Si vacancy with added 3 H near the interface of HfO2/SiO2 on Si0.75Ge0.25(001) strained to Si, 3.1 Å into the Si0.75Ge0.25 from interface 1, the upper (001) face of Si0.75Ge0.25 against SiO2 | HISS (remark: one site in one model; the defect moves or rebonds away from this site; not checked against measurements) | binding energy (positive if bound) relative to 3 free H atoms (Fermi level at the CBM of Si0.75Ge0.25): 9.02 eV
Si vacancy with added 3 H near the interface of SiO2 on 4H-SiC(11-20), 2.3 Å into the 4H-SiC from interface 1 | r²SCAN (remark: one site in one model; the defect moves or rebonds away from this site; its rebonding leaves an atom further out short of a bond; not checked against measurements) | binding energy (positive if bound) relative to 3 free H atoms (Fermi level at the VBM of 4H-SiC): 9.05 eV | binding energy (positive if bound) relative to 3 free H atoms (Fermi level at mid-gap of 4H-SiC): 11.26 eV